| crystal | system | functional | remark | result |
|---|---|---|---|---|
| loss of one Cl atom from adsorbed AlCl4 to the surface, forming AlCl3* and Cl*, on Al-terminated RuAl(100) | - | harmonic transition-state theory on RPBE//rev-vdW-DF2 | - | log10 of the forward rate coefficient in s⁻¹ at 200 °C 11.1; log10 of the forward rate coefficient in s⁻¹ at 300 °C 11.4; log10 of the forward rate coefficient in s⁻¹ at 400 °C 11.6; 300 °C reverse rate constant per site at unit coverages, log10(k/s⁻¹) 8.7 |
| the reaction Ru(C2H5)Cp(CO)2* → Ru(C2H5)Cp(CO)* + CO* on Ru(0001) precovered with 7.5 H per nm² | 1.59 nm² cell | harmonic transition-state theory on optB88-vdW//rev-vdW-DF2 | the same calculation in rev-vdW-DF2 missed its lab check on clean surfaces' barriers; may be too fast, as any rise to the separated fragments isn't counted | log10 of the forward rate coefficient in s⁻¹ at 200 °C 13.0; log10 of the forward rate coefficient in s⁻¹ at 300 °C 13.1; log10 of the forward rate coefficient in s⁻¹ at 400 °C 13.1; base-10 logarithm of the reaction probability per incident gas molecule at 300 °C, if not blocked by the layer 0.0 |
| reaction Ta(Cp)* → Ta(cyclo[CCHCHCHCH])* + H* on Al-terminated Al3Ta(110) | - | harmonic transition-state theory on optB88-vdW//rev-vdW-DF2 | the same calculation in rev-vdW-DF2 missed its lab check on barriers | log10 of the forward rate coefficient in s⁻¹ at 200 °C -4.7; log10 of the forward rate coefficient in s⁻¹ at 300 °C -1.7; log10 of the forward rate coefficient in s⁻¹ at 400 °C 0.4; 300 °C reverse rate constant per site at unit coverages, log10(k/s⁻¹) 4.5 |
| dissociation of adsorbed NH3 into adsorbed NH2 and H on Mo(110) with 1.1 preadsorbed ethylbenzene molecules per nm² | 1.75 nm² cell, PhEt: ethylbenzene | harmonic transition-state theory on RPBE//rev-vdW-DF2 | - | log10 of the forward rate coefficient in s⁻¹ at 200 °C 4.1; log10 of the forward rate coefficient in s⁻¹ at 300 °C 5.5; log10 of the forward rate coefficient in s⁻¹ at 400 °C 6.5; 300 °C reverse rate constant per site at unit coverages, log10(k/s⁻¹) -0.6 |
| the reaction Al(N(CH3)2)Br2* → AlBr2* + N(CH3)2* on Al-terminated Al3Ti(110) | - | harmonic transition-state theory on rev-vdW-DF2 | this method missed its lab check on barriers | log10 of the forward rate coefficient in s⁻¹ at 200 °C 4.3; log10 of the forward rate coefficient in s⁻¹ at 300 °C 6.0; log10 of the forward rate coefficient in s⁻¹ at 400 °C 7.1; 300 °C reverse rate constant per site at unit coverages, log10(k/s⁻¹) 7.6; log₁₀ of the surface reaction probability per collision from the gas phase at 300 °C 0.0 |
| the reaction CH3CH* → CH3* + CH* on Si-terminated HfSi(210) (axes b < c < a) | - | harmonic transition-state theory on optB88-vdW//rev-vdW-DF2 | the same calculation in rev-vdW-DF2 missed its lab check on barriers | log10 of the forward rate coefficient in s⁻¹ at 200 °C -1.0; log10 of the forward rate coefficient in s⁻¹ at 300 °C 1.6; log10 of the forward rate coefficient in s⁻¹ at 400 °C 3.5; 300 °C reverse rate constant per site at unit coverages, log10(k/s⁻¹) 5.5 |
| reaction Ni(EtCp)2* + H* → Ni(EtCp)* + EtCpH* on Ni/Si-terminated NiSi(111) | EtCpH: 1-ethylcyclopentadiene | harmonic transition-state theory on r2SCAN+rVV10//rev-vdW-DF2 | the same calculation in rev-vdW-DF2 missed its lab check on barriers; the path may rise further; only an estimate, as no saddle converged | log10 of the forward rate constant in s⁻¹ at 200 °C, per site at unit coverages -6.7; log10 of the forward rate constant in s⁻¹ at 300 °C, per site at unit coverages -3.2; log10 of the forward rate constant in s⁻¹ at 400 °C, per site at unit coverages -0.7; 300 °C reverse rate constant per site at unit coverages, log10(k/s⁻¹) -23.6 |
| elementary step CH3C(O)CC(CH3)O* → CH3CCC(CH3)O* + O* at the Al/Rh-terminated (110) surface of RhAl | - | harmonic transition-state theory on optB88-vdW//rev-vdW-DF2 | the same calculation in rev-vdW-DF2 missed its lab check on barriers | log10 of the forward rate coefficient in s⁻¹ at 200 °C 5.6; log10 of the forward rate coefficient in s⁻¹ at 300 °C 6.8; log10 of the forward rate coefficient in s⁻¹ at 400 °C 7.6; 300 °C reverse rate constant per site at unit coverages, log10(k/s⁻¹) 3.6 |
| loss of one O atom from adsorbed MoO2I2 to the surface, forming MoOI2* and O*, on Si-terminated Mo3Si(110) | - | harmonic transition-state theory on RPBE//rev-vdW-DF2 | it probably has a faster way to split | log10 of the forward rate coefficient in s⁻¹ at 200 °C 6.2; log10 of the forward rate coefficient in s⁻¹ at 300 °C 7.4; log10 of the forward rate coefficient in s⁻¹ at 400 °C 8.3; 300 °C reverse rate constant per site at unit coverages, log10(k/s⁻¹) 6.6; log₁₀ of the surface reaction probability per collision from the gas phase at 300 °C 0.0 |
| the reaction AlCl2* → AlCl* + Cl* on Ni(111) | - | harmonic transition-state theory on r2SCAN+rVV10//rev-vdW-DF2 | the same calculation in rev-vdW-DF2 missed its lab check on barriers | log10 of the forward rate coefficient in s⁻¹ at 200 °C 11.5; log10 of the forward rate coefficient in s⁻¹ at 300 °C 11.6; log10 of the forward rate coefficient in s⁻¹ at 400 °C 11.8; 300 °C reverse rate constant per site at unit coverages, log10(k/s⁻¹) 9.3 |
| elementary step MoCl4* + SiI3* → MoCl3* + SiClI3* on Si-terminated tetragonal MoSi2(112) | - | harmonic transition-state theory on rev-vdW-DF2 | this method missed its lab check on barriers; the surface itself rearranges; further bonds break past the saddle | log10 of the forward rate constant in s⁻¹ at 200 °C, per site at unit coverages 8.6; log10 of the forward rate constant in s⁻¹ at 300 °C, per site at unit coverages 9.3; log10 of the forward rate constant in s⁻¹ at 400 °C, per site at unit coverages 9.8 |
| CO2* → CO* + O* on Ru/Si-terminated RuSi(110) with the CsCl structure | - | harmonic transition-state theory on rev-vdW-DF2 | this method missed its lab check on barriers | log10 of the forward rate coefficient in s⁻¹ at 200 °C 8.1; log10 of the forward rate coefficient in s⁻¹ at 300 °C 8.5; log10 of the forward rate coefficient in s⁻¹ at 400 °C 8.8; 300 °C reverse rate constant per site at unit coverages, log10(k/s⁻¹) 0.9; log₁₀ of the surface reaction probability per collision from the gas phase at 300 °C -4.0 |
| loss of one I atom from adsorbed SiHI2 to the surface, forming SiHI* and I*, on Si-terminated NbSi2(10-12) | - | harmonic transition-state theory on rev-vdW-DF2 | this method missed its lab check on barriers; no saddle, as the path falls straight to the products | log10 of the forward rate coefficient in s⁻¹ at 200 °C 11.8; log10 of the forward rate coefficient in s⁻¹ at 300 °C 11.8; log10 of the forward rate coefficient in s⁻¹ at 400 °C 11.9; 300 °C reverse rate constant per site at unit coverages, log10(k/s⁻¹) 4.7 |
| reaction Ti(N(CH3)2)2Cl2* + H* → Ti(N(CH3)2)Cl2* + HN(CH3)2* on Al-terminated γ-TiAl(110) | - | harmonic transition-state theory on rev-vdW-DF2 | this method missed its lab check on barriers | log10 of the forward rate constant in s⁻¹ at 200 °C, per site at unit coverages -1.3; log10 of the forward rate constant in s⁻¹ at 300 °C, per site at unit coverages 1.6; log10 of the forward rate constant in s⁻¹ at 400 °C, per site at unit coverages 3.7; 300 °C reverse rate constant per site at unit coverages, log10(k/s⁻¹) 4.1 |
| IrH(PF3)2* → Ir(PF3)2* + H* on Ir(111) | - | harmonic transition-state theory on optB88-vdW//rev-vdW-DF2 | the same calculation in rev-vdW-DF2 missed its lab check on barriers | log10 of the forward rate coefficient in s⁻¹ at 200 °C 11.8; log10 of the forward rate coefficient in s⁻¹ at 300 °C 12.0; log10 of the forward rate coefficient in s⁻¹ at 400 °C 12.2; 300 °C reverse rate constant per site at unit coverages, log10(k/s⁻¹) 12.0 |
| adsorbed NH3 + adsorbed Cl → adsorbed NH2 + adsorbed HCl on Si-terminated TaSi2(10-12) | - | harmonic transition-state theory on r2SCAN+rVV10//rev-vdW-DF2 | the same calculation in rev-vdW-DF2 missed its lab check on barriers | log10 of the forward rate constant in s⁻¹ at 200 °C, per site at unit coverages 0.0; log10 of the forward rate constant in s⁻¹ at 300 °C, per site at unit coverages 2.4; log10 of the forward rate constant in s⁻¹ at 400 °C, per site at unit coverages 4.0; 300 °C reverse rate constant per site at unit coverages, log10(k/s⁻¹) 7.4 |
| H abstraction from NH3* by Me-amd* yielding NH2* and HMe-amd* on the (111) surface of copper | HMe-amd: N,N'-dimethylacetamidine, Me-amd: N,N'-dimethylacetamidinate | harmonic transition-state theory on optB88-vdW//rev-vdW-DF2 | the same calculation in rev-vdW-DF2 missed its lab check on barriers | log10 of the forward rate constant in s⁻¹ at 200 °C, per site at unit coverages 3.8; log10 of the forward rate constant in s⁻¹ at 300 °C, per site at unit coverages 5.1; log10 of the forward rate constant in s⁻¹ at 400 °C, per site at unit coverages 6.0; 300 °C reverse rate constant per site at unit coverages, log10(k/s⁻¹) 10.4 |
| the reaction WCl6* + Si* → WCl5* + SiCl* on W(110) | - | harmonic transition-state theory on r2SCAN+rVV10//rev-vdW-DF2 | the same calculation in rev-vdW-DF2 missed its lab check on barriers; the path may rise further; only an estimate, as no saddle converged | log10 of the forward rate constant in s⁻¹ at 200 °C, per site at unit coverages 11.0; log10 of the forward rate constant in s⁻¹ at 300 °C, per site at unit coverages 11.2; log10 of the forward rate constant in s⁻¹ at 400 °C, per site at unit coverages 11.3; 300 °C reverse rate constant per site at unit coverages, log10(k/s⁻¹) -17.8 |
| reaction SiF* → F* + Si* on Si-terminated MnP-type RhSi(011) (axes b < a < c) | - | harmonic transition-state theory on RPBE//rev-vdW-DF2 | - | log10 of the forward rate coefficient in s⁻¹ at 200 °C 3.8; log10 of the forward rate coefficient in s⁻¹ at 300 °C 5.3; log10 of the forward rate coefficient in s⁻¹ at 400 °C 6.4; 300 °C reverse rate constant per site at unit coverages, log10(k/s⁻¹) 2.9 |
| WO2Cl2(a) → WO2Cl(a) + Cl(a) on the Si-terminated (112) face of the tetragonal polymorph of WSi2 | - | harmonic transition-state theory on rev-vdW-DF2 | this method missed its lab check on barriers; it probably has a faster way to split | log10 of the forward rate coefficient in s⁻¹ at 200 °C 4.9; log10 of the forward rate coefficient in s⁻¹ at 300 °C 6.3; log10 of the forward rate coefficient in s⁻¹ at 400 °C 7.3; 300 °C reverse rate constant per site at unit coverages, log10(k/s⁻¹) -1.6; log₁₀ of the surface reaction probability per collision from the gas phase at 300 °C 0.0 |
| the reaction SiF2I2* → SiF2I* + I* on Si-terminated PtSi(011) (axes b < a < c) | - | harmonic transition-state theory on r2SCAN+rVV10//rev-vdW-DF2 | the same calculation in rev-vdW-DF2 missed its lab check on barriers; the barrier may be too low, as DFT didn't follow the whole path | log10 of the forward rate coefficient in s⁻¹ at 200 °C 10.2; log10 of the forward rate coefficient in s⁻¹ at 300 °C 10.7; log10 of the forward rate coefficient in s⁻¹ at 400 °C 11.1; 300 °C reverse rate constant per site at unit coverages, log10(k/s⁻¹) -4.7; log₁₀ of the surface reaction probability per collision from the gas phase at 300 °C -2.0 |
| the reaction CH3CH2CHC* → CH3CHCHC* + H* on Rh(111) | - | harmonic transition-state theory on rev-vdW-DF2 | this method missed its lab check on barriers | log10 of the forward rate coefficient in s⁻¹ at 200 °C 6.2; log10 of the forward rate coefficient in s⁻¹ at 300 °C 7.4; log10 of the forward rate coefficient in s⁻¹ at 400 °C 8.2; 300 °C reverse rate constant per site at unit coverages, log10(k/s⁻¹) 6.9 |
| the reaction HCN* → CN* + H* on Al/Ir-terminated IrAl(110) | - | harmonic transition-state theory on optB88-vdW//rev-vdW-DF2 | the same calculation in rev-vdW-DF2 missed its lab check on barriers | log10 of the forward rate coefficient in s⁻¹ at 200 °C 5.8; log10 of the forward rate coefficient in s⁻¹ at 300 °C 7.2; log10 of the forward rate coefficient in s⁻¹ at 400 °C 8.1; 300 °C reverse rate constant per site at unit coverages, log10(k/s⁻¹) 0.8; log₁₀ of the surface reaction probability per collision from the gas phase at 300 °C -0.6 |
| reaction Co(acac)3* + H* → Co(acac)2* + Hacac* on Si-terminated CoSi2(111) | Hacac: acetylacetone (enol), acac: acetylacetonate | harmonic transition-state theory on r2SCAN+rVV10//rev-vdW-DF2 | the same calculation in rev-vdW-DF2 missed its lab check on barriers; the path may rise further; only an estimate, as no saddle converged | log10 of the forward rate constant in s⁻¹ at 200 °C, per site at unit coverages 2.2; log10 of the forward rate constant in s⁻¹ at 300 °C, per site at unit coverages 4.4; log10 of the forward rate constant in s⁻¹ at 400 °C, per site at unit coverages 5.9; 300 °C reverse rate constant per site at unit coverages, log10(k/s⁻¹) -1.2 |
| fragmentation CHNH2(a) → NH2(a) + CH(a) on (10-11)-oriented ε-TaN with nitrogen termination | - | harmonic transition-state theory on optB88-vdW//rev-vdW-DF2 | the same calculation in rev-vdW-DF2 missed its lab check on barriers | log10 of the forward rate coefficient in s⁻¹ at 200 °C 9.7; log10 of the forward rate coefficient in s⁻¹ at 300 °C 10.3; log10 of the forward rate coefficient in s⁻¹ at 400 °C 10.8; 300 °C reverse rate constant per site at unit coverages, log10(k/s⁻¹) -4.4 |
| reaction ring-C6* → chain-C6* on Co/Si-terminated CoSi(100) | chain-C6: a chain of bare carbon atoms, ring-C6: a ring of bare carbon atoms | harmonic transition-state theory on optB88-vdW//rev-vdW-DF2 | the same calculation in rev-vdW-DF2 missed its lab check on barriers; the surface itself rearranges; the barrier may be too low, as DFT didn't follow the whole path | log10 of the forward rate coefficient in s⁻¹ at 200 °C 7.5; log10 of the forward rate coefficient in s⁻¹ at 300 °C 8.5; log10 of the forward rate coefficient in s⁻¹ at 400 °C 9.3; log10 kr (s⁻¹) for the reverse reaction at 300 °C -4.0 |
| dissociation of adsorbed CH3NH2 into CH3NH* and H* on Si-terminated C54 TiSi2(111) | - | harmonic transition-state theory on rev-vdW-DF2 | this method missed its lab check on barriers | log10 of the forward rate coefficient in s⁻¹ at 200 °C 5.8; log10 of the forward rate coefficient in s⁻¹ at 300 °C 7.0; log10 of the forward rate coefficient in s⁻¹ at 400 °C 7.9; 300 °C reverse rate constant per site at unit coverages, log10(k/s⁻¹) 2.9; log₁₀ of the surface reaction probability per collision from the gas phase at 300 °C -3.1 |
| fragmentation of surface-bound CHC into surface-bound CH and a carbon adatom on the nickel-terminated (100) face of delta-Ni2Si (axes chosen so that b < a < c) | - | harmonic transition-state theory on optB88-vdW//rev-vdW-DF2 | the same calculation in rev-vdW-DF2 missed its lab check on barriers | log10 of the forward rate coefficient in s⁻¹ at 200 °C -8.6; log10 of the forward rate coefficient in s⁻¹ at 300 °C -4.9; log10 of the forward rate coefficient in s⁻¹ at 400 °C -2.3; 300 °C reverse rate constant per site at unit coverages, log10(k/s⁻¹) 3.8 |
| Mo(NH2)F2* dissociation to Mo(NH)F2* and H* on the Mo/N termination of β-Mo2N(001) | - | harmonic transition-state theory on optB88-vdW//rev-vdW-DF2 | the same calculation in rev-vdW-DF2 missed its lab check on barriers | log10 of the forward rate coefficient in s⁻¹ at 200 °C 2.5; log10 of the forward rate coefficient in s⁻¹ at 300 °C 4.4; log10 of the forward rate coefficient in s⁻¹ at 400 °C 5.7; 300 °C reverse rate constant per site at unit coverages, log10(k/s⁻¹) 2.0 |
| the reaction Hf(NH)Br* → Hf(NH)* + Br* on Hf/N-terminated HfN(100) | - | harmonic transition-state theory on RPBE//rev-vdW-DF2 | the program warned about an electronic state | log10 of the forward rate coefficient in s⁻¹ at 200 °C 3.7; log10 of the forward rate coefficient in s⁻¹ at 300 °C 5.2; log10 of the forward rate coefficient in s⁻¹ at 400 °C 6.3; 300 °C reverse rate constant per site at unit coverages, log10(k/s⁻¹) 10.6 |